DFT results

Formula  Space group  System  Method  Remark  Result
hexagonal SrCo<sub>2</sub>Al<sub>9</sub>  P6/mmm, No. 191  dilute Mo impurity  r2SCAN meta-GGA  it replaces Co  enthalpy of solution at saturation 1.98 eV; ΔV 13.7 Å³ per solute atom
L10-ordered MnIr  -  dilute Ag impurity  r2SCAN meta-GGA  it replaces Ir  enthalpy of solution at saturation 0.71 eV; ΔV 5.0 Å³ per solute atom
orthorhombic YNiGa<sub>2</sub>  Cmcm, No. 63  dilute Cu impurity  r2SCAN meta-GGA  it replaces Ni  enthalpy of solution at saturation 0.09 eV; ΔV 1.9 Å³ per solute atom
MnP-type PdGe  Pnma  dilute Nb solute  r2SCAN meta-GGA  it replaces Pd  enthalpy of solution at saturation 0.94 eV; ΔV 3.7 Å³ per solute atom
hexagonal Ru<sub>2</sub>B<sub>3</sub>  P6<sub>3</sub>/mmc, No. 194  dilute niobium atom occupying a ruthenium lattice site (Nb<sub>Ru</sub>)  r2SCAN meta-GGA  -  enthalpy of solution at saturation 1.55 eV; ΔV 4.4 Å³ per solute atom
Ni3Si  Pm-3m  dilute Te solute  r2SCAN meta-GGA  it replaces Si  enthalpy of solution at saturation 1.29 eV; ΔV 9.4 Å³ per solute atom
L10 CoPt  P4/mmm, No. 123  dilute Zr impurity  r2SCAN meta-GGA  it replaces Co  enthalpy of solution at saturation 1.47 eV; ΔV 10.2 Å³ per solute atom; impurity magnetic moment -0.1 μB
tetragonal titanium diantimonide  I4/mcm, No. 140  dilute Sr impurity  r2SCAN meta-GGA  it replaces Ti  enthalpy of solution at saturation 2.58 eV; ΔV 28.7 Å³ per solute atom
orthorhombic ZrPtGe  Pnma, No. 62  dilute Ga impurity  r2SCAN meta-GGA  it replaces Ge  enthalpy of solution at saturation 0.19 eV; ΔV 0.3 Å³ per solute atom
CrSi2-type tantalum digermanide  -  dilute P impurity  r2SCAN meta-GGA  it replaces Ge  enthalpy of solution at saturation 1.13 eV; ΔV -2.7 Å³ per solute atom
C15 LaNi2  Fd-3m  dilute Fe solute  r2SCAN meta-GGA  it replaces Ni  enthalpy of solution at saturation 0.59 eV; ΔV 4.1 Å³ per solute atom; impurity magnetic moment 2.8 μB
hexagonal Zr<sub>3</sub>Ti<sub>2</sub>Ga<sub>3</sub>  P6<sub>3</sub>/mcm, No. 193  dilute Mn impurity  r2SCAN meta-GGA  it replaces Ga  enthalpy of solution at saturation 0.35 eV; ΔV -0.6 Å³ per solute atom; impurity magnetic moment -3.3 μB
Co7NiSi16  Fm-3m  dilute Ga solute  r2SCAN meta-GGA  it replaces Si  enthalpy of solution at saturation 0.48 eV; ΔV 3.3 Å³ per solute atom
ZrAl3-type MnPd<sub>3</sub>  -  dilute Si impurity  r2SCAN meta-GGA  it replaces Pd  enthalpy of solution at saturation 0.57 eV; ΔV -3.1 Å³ per solute atom
δ-AuSn  -  dilute Ba impurity  r2SCAN meta-GGA  it replaces Sn  enthalpy of solution at saturation 1.68 eV; ΔV 19.7 Å³ per solute atom
TiPt8  I4/mmm  dilute Al solute  r2SCAN meta-GGA  it replaces Ti  enthalpy of solution at saturation -0.04 eV; ΔV -1.2 Å³ per solute atom